DFT results

## MoReTe4, sheet
DFT (PBE) results
mean distance to the nearest neighbour: 2.701 Å
height between the outermost atoms: 4.030 Å
lattice constant a: 3.406 Å
lattice constant b: 6.263 Å
mean distance from the Te site to its 3 nearest neighbours: 2.745 Å

## monoclinic ordered CdS0.75Se0.25 (Cm, #8), -4.5% biaxial strain parallel to (001), zero out-of-plane strain
DFT (PBE) results
mean distance to the nearest neighbour: 2.507 Å
shortest distance from S to its first shell of neighbours: 2.490 Å
longest distance from S to its first shell of neighbours: 2.512 Å